trigonal ThZn2C2 (space group P-3m1) | DFT (r2SCAN) | net magnetization 0.00 Bohr magnetons per atom
CaNi2As2 (space group I4/mmm) | DFT-PBE | net magnetization 0.00 Bohr magnetons per atom
triclinic Na2LiPr3Cl12 (space group P1) | r2SCAN+rVV10 (remark: 4f moments left out) | net magnetization 0.00 Bohr magnetons per atom
cubic Zr2TcAg (space group Fm-3m) | DFT-PBE | net magnetization 0.00 Bohr magnetons per atom
HfBiH (space group P4/nmm) | rev-vdW-DF2 | net magnetization 0.00 Bohr magnetons per atom
SiCH2Br2 (space group Cc) | r2SCAN+rVV10 | net magnetization 0.00 Bohr magnetons per atom
W3MoSe4S4 (space group P-6m2) | r2SCAN+D4 | net magnetization 0.00 Bohr magnetons per atom
monoclinic IrTeI (space group P21/m) | r2SCAN+rVV10 | net magnetization 0.00 Bohr magnetons per atom
tetragonal LiInI (space group I4/mmm) | DFT (r2SCAN) | net magnetization 0.00 Bohr magnetons per atom
tetragonal Th2PtH4 (space group I4/mcm) | DFT (r2SCAN) | net magnetization 0.00 Bohr magnetons per atom
tetragonal Y2MgGe2 (space group P4/mbm) | DFT (r2SCAN) | net magnetization 0.00 Bohr magnetons per atom
Ca3GeO (space group Pnma) | hybrid DFT (HSE06) | net magnetization 0.00 Bohr magnetons per atom
rhombohedral KBi3O6 (space group R3) | DFT (r2SCAN) | net magnetization 0.00 Bohr magnetons per atom
monoclinic KMo2TcTe3 (space group P21/m) | r2SCAN+rVV10 (remark: the magnetic order is undecided) | net magnetization 0.03 Bohr magnetons per atom
hexagonal KPd3Pb2 (space group P6mm) | DFT-PBEsol | net magnetization 0.00 Bohr magnetons per atom
tetragonal PaZrPt4 (space group I4mm) | DFT (r2SCAN) | net magnetization 0.00 Bohr magnetons per atom
trigonal Cs6PtO2 (space group P-31m) | r2SCAN+rVV10 | net magnetization 0.00 Bohr magnetons per atom
cubic palladium(IV) oxide (space group Pa-3) | DFT (r2SCAN) | net magnetization 0.00 Bohr magnetons per atom
YCu2Ge2 (space group I4/mmm) | DFT (r2SCAN) | net magnetization 0.00 Bohr magnetons per atom
NdRh3B2 (space group P6/mmm) | r2SCAN+rVV10 (remark: 4f moments left out) | net magnetization 0.00 Bohr magnetons per atom
monoclinic LiBiO2 (space group P21/m) | r2SCAN+D4 | net magnetization 0.00 Bohr magnetons per atom
tetragonal RaRu2Sb2 (space group I4/mmm) | r2SCAN+rVV10 | net magnetization 0.00 Bohr magnetons per atom
trigonal Mo2Sn9S4 (space group P-3m1) | r2SCAN+rVV10 | net magnetization 0.00 Bohr magnetons per atom
monoclinic ZnWO2Cl4 (space group Cm) | r2SCAN+D4 | net magnetization 0.00 Bohr magnetons per atom
tetragonal BaCd2Ge2 (space group I4/mmm) | r2SCAN+rVV10 | net magnetization 0.00 Bohr magnetons per atom
monoclinic NaAlSeS (space group Cc) | r2SCAN+rVV10 | net magnetization 0.00 Bohr magnetons per atom
tetragonal Na4Mg2Bi2Sb3 (space group P4/nmm) | DFT (r2SCAN) | net magnetization 0.00 Bohr magnetons per atom
orthorhombic Tl3AgO2 (space group Ibam) | DFT (r2SCAN) | net magnetization 0.00 Bohr magnetons per atom
MgIrSn4 (space group I4/mcm) | DFT (r2SCAN) | net magnetization 0.00 Bohr magnetons per atom
cubic LiZrNi2 (space group Fm-3m) | DFT (r2SCAN) | net magnetization 0.00 Bohr magnetons per atom
TiO (space group Pm-3m) | r2SCAN+rVV10 | net magnetization 0.20 Bohr magnetons per atom
Hg(NH2)F (space group Pmma) | HSE06+D3 | net magnetization 0.00 Bohr magnetons per atom